Calculated properties

Ge(111) with a monolayer of H (one on each outermost Ge atom), etch step (*Ge)GeH2Cl + HF(g) → *GeH + GeH2ClF(g) (HF breaking the last Ge-Ge back bond), 1.25 nm² surface cell / transition-state theory on RPBE//r2SCAN+rVV10 (remark: r2SCAN+rVV10 missed its lab check on barriers) / log₁₀[r(1 Torr, 25 °C)/s⁻¹] for reaction from the gas phase (r per free site) -25.1 / log₁₀[r(1 Torr, 250 °C)/s⁻¹] for reaction from the gas phase (r per free site) -13.1 / log₁₀[r(1 Torr, 600 °C)/s⁻¹] for reaction from the gas phase (r per free site) -6.6
H-terminated Si(001)-(2×1), reaction GeH3SiH3(g) + H* → SiH3* + GeH4(g) (exchange with a surface group; the molecule's Si atom gives one of its own H atoms to the leaving group, and takes the surface's) at a surface Ge atom next to Si, 2.36 nm² supercell / transition-state theory on HSE06-D3(BJ)//r2SCAN+rVV10 with a CCSD(T) cluster correction (remark: not checked against measurements) / log10 of the pseudo-first-order rate constant (s⁻¹) for reaction of a free site with the gas at 1 Torr and 400 °C -10.4 / log10 of the pseudo-first-order rate constant (s⁻¹) for reaction of a free site with the gas at 1 Torr and 600 °C -7.3 / log10 of the pseudo-first-order rate constant (s⁻¹) for reaction of a free site with the gas at 1 Torr and 800 °C -5.4 / log10 of the pseudo-first-order rate constant (s⁻¹) for reaction of a free site with the gas at 1 Torr and 1000 °C -4.0 / log10 surface reaction rate constant (s⁻¹, from the adsorbed state, 400 °C) -3.0 / log10 surface reaction rate constant (s⁻¹, from the adsorbed state, 600 °C) 0.8
(101) surface of α-cristobalite SiO2 with a single-silanol density of 4.9 nm⁻², etch step (*NH)Si(CH3)3 + HF(g) → *NH2 + SiF(CH3)3(g) (HF breaking the last Si-N back bond), 1.63 nm² surface cell / transition-state theory on rev-vdW-DF2//r2SCAN+rVV10 (remark: r2SCAN+rVV10 missed its lab check on barriers; a higher saddle may lie on the way; the saddle covers only a later part of the step) / log₁₀[r(1 Torr, 250 °C)/s⁻¹] for reaction from the gas phase (r per free site) 2.5 / log₁₀[r(1 Torr, 600 °C)/s⁻¹] for reaction from the gas phase (r per free site) 2.1 / log10 of the elementary-step rate constant in s⁻¹ from the adsorbed state at T = 25 °C 1.0 / log10 of the elementary-step rate constant in s⁻¹ from the adsorbed state at T = 250 °C 6.0 / log10 of the elementary-step rate constant in s⁻¹ from the adsorbed state at T = 600 °C 8.7
otherwise H-covered Si(001)-2×1, reaction GeCl4(g) → GeCl3* + Cl* (dissociative adsorption) at neighbouring atoms of two dimers in one row (bare Si and bare Si), 2.36 nm² cell / transition-state theory on rev-vdW-DF2//r2SCAN+rVV10 (remark: r2SCAN+rVV10 missed its lab check on barriers; a lower path may exist) / log10 of the gas-surface reaction rate in s⁻¹ per free site at a reactant gas pressure of 1 Torr and 400 °C 3.6 / log10 of the gas-surface reaction rate in s⁻¹ per free site at a reactant gas pressure of 1 Torr and 600 °C 3.3 / log10 of the gas-surface reaction rate in s⁻¹ per free site at a reactant gas pressure of 1 Torr and 800 °C 3.1 / log10 of the gas-surface reaction rate in s⁻¹ per free site at a reactant gas pressure of 1 Torr and 1000 °C 3.0 / log10 k_ads→TS (k in s⁻¹) at 400 °C 12.0 / log10 k_ads→TS (k in s⁻¹) at 600 °C 12.1
α-AlF3(01-12) with one added AlF3 unit, ligand transfer F* + TiCl4 → Cl* + TiFCl3, which hands Cl to the added Al atom (originally bonded to 5 F; already with 1 Cl in place of as many F), 1.92 nm² cell / transition-state theory on HSE06-D3(BJ)//r2SCAN+rVV10 (remark: r2SCAN+rVV10 missed its lab check on barriers; a higher saddle may lie on the way; a lower path may exist; the barrier may be largely the molecule's release from another site; the products lie above the transition state) / log10 of the rate of passing over the activation barrier in s⁻¹ per available site, gas reactant at 1 Torr, 350 °C 1.0 / log10 k_ads→TS (s⁻¹) at 150 °C, adsorbed state as reactant -4.8 / log10 k_ads→TS (s⁻¹) at 250 °C, adsorbed state as reactant -1.0 / log10 k_ads→TS (s⁻¹) at 350 °C, adsorbed state as reactant 1.6
pristine AlAs(110), reaction SbH3(g) → SbH2* + H* (dissociative adsorption; SbH2 goes to the Al atom and H to the As atom) at two bonded surface atoms (bare Al and bare As), 1.36 nm² supercell / transition-state theory on r2SCAN+rVV10 (remark: this method missed its lab check on barriers) / log10 of the pseudo-first-order rate constant (s⁻¹) for reaction of a free site with the gas at 1 Torr and 400 °C 1.4 / log10 of the pseudo-first-order rate constant (s⁻¹) for reaction of a free site with the gas at 1 Torr and 550 °C 1.7 / log10 of the pseudo-first-order rate constant (s⁻¹) for reaction of a free site with the gas at 1 Torr and 700 °C 1.9 / log10 surface reaction rate constant (s⁻¹, from the adsorbed state, 400 °C) 6.5 / log10 surface reaction rate constant (s⁻¹, from the adsorbed state, 550 °C) 7.6 / log10 surface reaction rate constant (s⁻¹, from the adsorbed state, 700 °C) 8.4
otherwise H-covered diamond(111), reaction H(g) + NH2* → NH* + H2(g) (abstraction by a radical) at a surface C atom, a neighbouring C bears H, 0.88 nm² cell / transition-state theory on RPBE//r2SCAN+rVV10 (remark: r2SCAN+rVV10 missed its lab check on barriers) / log10 of the gas-surface reaction rate in s⁻¹ per free site at a reactant gas pressure of 1 Torr and 700 °C 4.0 / log10 of the gas-surface reaction rate in s⁻¹ per free site at a reactant gas pressure of 1 Torr and 900 °C 4.2 / log10 of the gas-surface reaction rate in s⁻¹ per free site at a reactant gas pressure of 1 Torr and 1100 °C 4.4
H-terminated GaN(0001) apart from the reaction site, reaction N2H4(g) + C2H5* → N2H3* + C2H6(g) (exchange with a surface group; the molecule's H atom bonds to the surface group's C atom, and the rest of the molecule stays on the surface) at a surface Ga atom, H coverage of 3/4 monolayer, adjacent Ga-H group, surface supercell of 1.05 nm² / transition-state theory on rev-vdW-DF2//r2SCAN+rVV10 (remark: not checked against measurements; the barrier may be largely the molecule's release from another site) / log10 of the gas-surface reaction rate in s⁻¹ per free site at a reactant gas pressure of 1 Torr and 700 °C 3.1 / log10 of the gas-surface reaction rate in s⁻¹ per free site at a reactant gas pressure of 1 Torr and 900 °C 2.9 / log10 of the gas-surface reaction rate in s⁻¹ per free site at a reactant gas pressure of 1 Torr and 1100 °C 2.8 / log10 k_ads→TS (k in s⁻¹) at 700 °C 6.1 / log10 k_ads→TS (k in s⁻¹) at 900 °C 7.2 / log10 k_ads→TS (k in s⁻¹) at 1100 °C 8.1
uncovered MgO (100) crystal face, etch step SOCl2(g) → Cl (on 1 Mg) + SOCl (on 2 Mg and 1 O), with the surface's Mg-O parted (SOCl2 breaking its S-Cl bond), 1.41 nm² surface cell / transition-state theory on rev-vdW-DF2//r2SCAN+rVV10 (remark: not checked against measurements; a lower path may exist) / log₁₀[r(1 Torr, 25 °C)/s⁻¹] for reaction from the gas phase (r per free site) -1.2 / log₁₀[r(1 Torr, 250 °C)/s⁻¹] for reaction from the gas phase (r per free site) -0.5 / log₁₀[r(1 Torr, 600 °C)/s⁻¹] for reaction from the gas phase (r per free site) 0.0 / log10 of the elementary-step rate constant in s⁻¹ from the adsorbed state at T = 25 °C 0.4 / log10 of the elementary-step rate constant in s⁻¹ from the adsorbed state at T = 250 °C 5.5 / log10 of the elementary-step rate constant in s⁻¹ from the adsorbed state at T = 600 °C 8.2
(10-10) face of AlN with all outermost Al singly NH2-terminated and all outermost N singly H-terminated, reaction N-AlCl2* + NH2 → N-AlCl(NH2)* + Cl (ligand's substitution by a radical; following N-H* + AlCl3 → N-AlCl2* + HCl; the grafted Al is bonded to one N and two NH2 of the surface), 0.93 nm² supercell / transition-state theory on rev-vdW-DF2//r2SCAN+rVV10 (remark: not checked against measurements; a barrierless path may exist; the products lie above the transition state) / log10 of the pseudo-first-order rate constant (s⁻¹) for reaction of a free site with the gas at 1 Torr and 100 °C 0.1 / log10 of the pseudo-first-order rate constant (s⁻¹) for reaction of a free site with the gas at 1 Torr and 200 °C 0.7 / log10 of the pseudo-first-order rate constant (s⁻¹) for reaction of a free site with the gas at 1 Torr and 300 °C 1.1 / log10 of the pseudo-first-order rate constant (s⁻¹) for reaction of a free site with the gas at 1 Torr and 400 °C 1.4 / log10 surface reaction rate constant (s⁻¹, from the adsorbed state, 100 °C) 6.0 / log10 surface reaction rate constant (s⁻¹, from the adsorbed state, 200 °C) 7.1
bare (1-102)-oriented α-Al2O3 surface, etch step CH2F2(g) → CH2F (on 1 Al and 1 O) + F (on 1 Al) (CH2F2 breaking its C-F bond), 1.22 nm² surface cell / transition-state theory on HSE06-D3(BJ)//r2SCAN+rVV10 (remark: not checked against measurements) / log₁₀[r(1 Torr, 250 °C)/s⁻¹] for reaction from the gas phase (r per free site) -6.9 / log₁₀[r(1 Torr, 600 °C)/s⁻¹] for reaction from the gas phase (r per free site) -3.3 / log10 of the elementary-step rate constant in s⁻¹ from the adsorbed state at T = 25 °C -13.3 / log10 of the elementary-step rate constant in s⁻¹ from the adsorbed state at T = 250 °C -1.9 / log10 of the elementary-step rate constant in s⁻¹ from the adsorbed state at T = 600 °C 4.2
(0001) face of beta-Si3N4 carrying 6.0 NH2 and 6.0 NH groups per square nanometer, etch step (*N)2(*NH)Si(CH3) + HCl(g) → (*N)2(*NH)SiCl + CH4(g) (HCl replacing CH3), 1.50 nm² surface cell / transition-state theory on rev-vdW-DF2//r2SCAN+rVV10 (remark: r2SCAN+rVV10 missed its lab check on barriers; a higher saddle may lie on the way; the saddle may be that of another motion) / log₁₀[r(1 Torr, 250 °C)/s⁻¹] for reaction from the gas phase (r per free site) -6.3 / log₁₀[r(1 Torr, 600 °C)/s⁻¹] for reaction from the gas phase (r per free site) -2.2
clean anatase TiO2(001), etch step CH2F2(g) → CH2 (on 2 O) + 2 F (each on 1 Ti), with the surface's Ti-O and Ti-O parted (CH2F2 breaking its C-F bond), 1.28 nm² surface cell / transition-state theory on rev-vdW-DF2//r2SCAN+rVV10 (remark: not checked against measurements; the surface is metastable, as it has a lower form) / log10 of the rate of passing over the activation barrier in s⁻¹ per available site, gas reactant at 1 Torr, 25 °C -3.2 / log10 of the rate of passing over the activation barrier in s⁻¹ per available site, gas reactant at 1 Torr, 250 °C -1.5 / log10 of the rate of passing over the activation barrier in s⁻¹ per available site, gas reactant at 1 Torr, 600 °C -0.4 / log10 k_ads→TS (s⁻¹) at 25 °C, adsorbed state as reactant 1.4 / log10 k_ads→TS (s⁻¹) at 250 °C, adsorbed state as reactant 6.1 / log10 k_ads→TS (s⁻¹) at 600 °C, adsorbed state as reactant 8.7
OH-functionalized amorphous InGaZnO4 (6.9 groups/nm²), reaction O-H* + Si2H6 → O-SiH3* + SiH4 (first ligand exchange), 1.16 nm² supercell / transition-state theory on HSE06-D3(BJ)//r2SCAN+rVV10 (remark: r2SCAN+rVV10 missed its lab check on barriers; one patch of a glass that a learned potential made) / log10 of the pseudo-first-order rate constant (s⁻¹) for reaction of a free site with the gas at 1 Torr and 100 °C -4.4 / log10 of the pseudo-first-order rate constant (s⁻¹) for reaction of a free site with the gas at 1 Torr and 200 °C -3.2 / log10 of the pseudo-first-order rate constant (s⁻¹) for reaction of a free site with the gas at 1 Torr and 300 °C -2.4 / log10 of the pseudo-first-order rate constant (s⁻¹) for reaction of a free site with the gas at 1 Torr and 400 °C -1.9 / log10 surface reaction rate constant (s⁻¹, from the adsorbed state, 100 °C) -1.2 / log10 surface reaction rate constant (s⁻¹, from the adsorbed state, 200 °C) 1.6